Simulation summary

| compound | space group | method | remark | result |
|---|---|---|---|---|
| magnesium gallium chloride MgGa2Cl8 | No. 15 | r2SCAN+rVV10 | - | Mg-site V_zz -0.30 ×10²¹ V/m²; electric field gradient asymmetry η at the magnesium nucleus 0.18; magnitude of e²qQ/h at the Mg site 1.42 MHz; highest pure quadrupole resonance frequency of magnesium 0.423 MHz; Ga-site V_zz -5.04 ×10²¹ V/m²; electric field gradient asymmetry η at the gallium nucleus 0.47 |
| potassium ruthenium vanadium oxide KRuV2O8 | No. 12 | r2SCAN shifted to the HSE06 gap | - | n(0) 2.20; electronic part of the relative permittivity (ε_el) 4.84; refractive index at a wavelength of 589 nm 2.45; double refraction at long wavelengths 0.079; birefringence at 589 nm 0.240; direct-transition absorption onset at α = 1 × 10⁴ cm⁻¹ 2.25 eV |
| rubidium nickel technetium oxide RbNiTc2O8 | No. 12 | r2SCAN+U | - | partial DOS of Ni 3d states at E_F per eV and Ni atom 0.32; partial DOS of Tc 4d states at E_F per eV and Tc atom 0.73; partial DOS of O 2p states at E_F per eV and O atom 0.17 |
| CuSc2SbO6 | No. 146 | HSE06 | - | calculated minimum direct band gap 2.70 eV; calculated electronic band gap E_g with SOC included 2.53 eV; calculated smallest direct gap including spin–orbit coupling (SOC) 2.60 eV |
| intermetallic Ni3Cu3Ga2 | No. 47 | r2SCAN | - | calculated bandgap energy 0.00 eV |
| intermetallic Sr3In11 | No. 71 | r2SCAN | - | (ρλ)_max (worst transport axis) 24.6 ×10⁻¹⁶ Ω m² |
| intermetallic LaMg2PtAu | No. 107 | r2SCAN | metallic, and in good metals electrons carry most of the heat | B/G ratio 3.54; P-wave velocity V_P 3.56 km/s; sound velocity v_T (shear mode) 1.61 km/s; mean sound velocity v_m 1.82 km/s; Debye temperature 193 K; minimal lattice thermal conductivity (k_min) 0.48 W m-1 K-1 |
| intermetallic CoCu2Al7 | No. 128 | r2SCAN | - | avg. Bader charge (Co) -5.00 e; avg. Bader charge (Cu) -1.87 e; avg. Bader charge (Al) 1.25 e |
| rubidium plutonium oxide RbPu3O9 | No. 2 | r2SCAN+U | - | total m_s (with SOC) 6.61 μB per formula unit |
| hafnium tantalum boride Hf3TaB4 | No. 6 | r2SCAN | - | Hf 5d electron count per atom (filled states) 3.0; barycentre of the filled part of the Hf 5d band referenced to the Fermi energy -2.43 eV; Ta 5d electron count per atom (filled states) 3.8; barycentre of the filled part of the Ta 5d band referenced to the Fermi energy -2.49 eV; B 2p electron count per atom (filled states) 2.6; barycentre of the filled part of the B 2p band referenced to the Fermi energy -3.61 eV |
| hafnium carbide Hf2C | No. 164 | r2SCAN | - | Drude plasma energy ħΩ_p 3.95 eV; √⟨v_F²⟩ 4.19 ×10⁵ m/s; resistivity–mean free path product (ρλ) 14.1 ×10⁻¹⁶ Ω m²; ħω_p,min 2.81 eV; maximum plasma energy ħω_p 4.40 eV; product of resistivity and electron mean free path along the most favourable axis 11.5 ×10⁻¹⁶ Ω m² |
| rubidium strontium neptunium bromide RbSrNpBr6 | No. 163 | r2SCAN+U | - | magnetization 0.12 T |